Computed values

crystal	space group	system	method	remark	result
wurtzite AlN	No. 186	Co_Al center, charge -2, spin 1, about C1 symmetry, nucleus: Al with 4 N at 1.88 to 1.89 Å, 5.02 Å from the atom with the most spin	HSE06	-	e²qQ/h of ²⁷Al -0.41 MHz; Voronoi atomic spin population ρ 0.002 electrons; integrated s spin density inside the atomic PAW sphere 0.001 electrons; local p-channel spin population (PAW-sphere projection) 0.001 electrons
solid Hf(C15H28N3)(NMe2)3 (C15H28N3 has SMILES CN(C)C(=NC1CCCCC1)[N-]C1CCCCC1)	-	molecular crystal, space group P21/c, 4 formula units per primitive cell, hypothetical packing copied from the Ti analogue	rev-vdW-DF2	this method missed its lab check on differences between like compounds; this functional's sublimation energies depend on the pseudopotentials	static-lattice sublimation energy 146.9 kJ/mol; estimated sublimation enthalpy ΔH_sub at 298 K (static ΔE_sub − 2RT) 141.9 kJ/mol; ΔE (crystal → unrelaxed gas-phase molecules) 153.8 kJ/mol; molecular relaxation energy (gas-phase minimum minus isolated molecule at its crystal geometry) -6.9 kJ/mol
a 5-atom Sb cluster on Al(111)	-	lowest heaped or upright form	r2SCAN+rVV10	-	shortest Sb-Sb distance in the cluster 2.88 Å; nearest-neighbour distance to surface Al 2.70 Å; net Hirshfeld spin moment of the cluster 0.0 μB; cluster–support adhesion energy, E_adh (gas-phase cluster fixed in the adsorbed geometry as reference, positive for binding) 8.41 eV
bare monoclinic ZrO2(-111)	-	O atom (in C3H7O; bonded to C, and to Zr of the surface) of reacted Ti(OiPr)4 (split into C9H21O3Ti (on O and Zr) and C3H7O (on Zr)), coverage 0.56 per nm²	PBEsol ΔSCF on r2SCAN+rVV10 geometries	not checked against measurements; other products may be lower	core-level O 1s binding-energy shift relative to O bonded to C and Ti in gaseous Ti(OiPr)4 -1.02 eV
one Si atom on free-standing monolayer 1H-WSe2 with two Se vacancies, one in each face and as close as they can be	-	where it lands	r2SCAN+rVV10	-	harmonic wavenumber ν̃ of the highest-frequency guest mode (rigid membrane) 420 1/cm; 2nd highest harmonic vibrational frequency of the guest (sheet fixed) 419 1/cm; guest harmonic frequency ω (mode 3 in descending order, sheet held stationary) 350 1/cm
borophosphosilicate glass with three B and two P to 14 Si (modelled as Si28B6P4O75)	-	reaction P=O + H2 → P(H)-OH of one molecule with one P=O bond, lowest found in a search over such bonds	r2SCAN+rVV10	this method missed its lab check on reaction energies; the glass is a bond-switching model	ΔEr with respect to the isolated gas molecule and the empty glass host (exothermic if < 0) 0.29 eV
decomposition of H2O* to OH* + H* over Ir(111) in the presence of coadsorbed cyclopentadienyl (Cp) at 1.9 nm⁻²	-	supercell area of 1.61 nm²	harmonic transition-state theory on optB88-vdW//rev-vdW-DF2	the same calculation in rev-vdW-DF2 missed its lab check on clean surfaces' barriers; the layer rearranges into a lower form than its reference; the layer has a lower arrangement that the search missed; counts from the reactant's rearranged layer; the top may be too high, as its layer is in a higher form than the reactant's	log10 of the forward rate constant in s⁻¹ at 200 °C 5.4; log10 of the forward rate constant in s⁻¹ at 300 °C 6.5; log10 of the forward rate constant in s⁻¹ at 400 °C 7.3
bixbyite Y2O3	-	Al_Y–O_i center, charge -2, on the Y site with 6 O at 2.25 to 2.33 Å, atom: O with 1 Al at 1.75 Å and 3 Y at 2.21 to 2.22 Å, part of the defect	HSE06 ΔSCF on r2SCAN geometries	such values missed their lab check	O 1s binding energy shift with respect to the pristine bulk -0.70 eV